Simulation summary

transition-state theory on rev-vdW-DF2//r2SCAN+rVV10 predicts that tetraisopropoxohafnium adsorbed on amorphous SiO$_{2}$ film surface with an areal OH density of 4.1/nm² (supercell area of 1.45 nm²) (remark: not checked against measurements; one patch of a glass that a learned potential made; the slab has a lower form) has a Arrhenius activation energy of molecular desorption (250 °C) of 1.44 eV, a log10 of the rate constant of molecular desorption in s⁻¹ (150 °C) of 4.1, a log10 of the rate constant of molecular desorption in s⁻¹ (250 °C) of 7.4, a log10 of the rate constant of molecular desorption in s⁻¹ (350 °C) of 9.6 and a log10 of the rate constant of molecular desorption in s⁻¹ (450 °C) of 11.2. transition-state theory on r2SCAN+rVV10 predicts that WF6 adsorbed on a-Si$_{3}$N$_{4}$ slab terminated by NH$_{2}$ (4.3 nm⁻²) and NH (4.3 nm⁻²) (supercell area of 1.16 nm²) (remark: not checked against measurements; one patch of a glass that a learned potential made; the adsorbed molecule has a nearly broken bond; the slab has a lower form) has a Arrhenius activation energy of molecular desorption (250 °C) of 1.24 eV, a log10 of the prefactor of molecular desorption in s⁻¹ (250 °C) of 19.0, a log10 of the rate constant of molecular desorption in s⁻¹ (150 °C) of 4.2, a log10 of the rate constant of molecular desorption in s⁻¹ (250 °C) of 7.1, a log10 of the rate constant of molecular desorption in s⁻¹ (350 °C) of 9.0 and a log10 of the rate constant of molecular desorption in s⁻¹ (450 °C) of 10.3. transition-state theory on rev-vdW-DF2//r2SCAN+rVV10 predicts that HfCl4 adsorbed on a full inhibitor layer of (dimethylamino)trimethylsilane (bound by SiMe3(NMe2) → SiC5H14N* + ½ H2; 2.0 per nm²), less one molecule per cell, on bare W(110) (1.48 nm² cell) (remark: not checked against measurements; with estimated vibrations) has a Arrhenius activation energy of molecular desorption (250 °C) of 3.24 eV, a log10 of the rate constant of molecular desorption in s⁻¹ (150 °C) of -20.3, a log10 of the rate constant of molecular desorption in s⁻¹ (250 °C) of -12.9 and a log10 of the rate constant of molecular desorption in s⁻¹ (350 °C) of -7.9.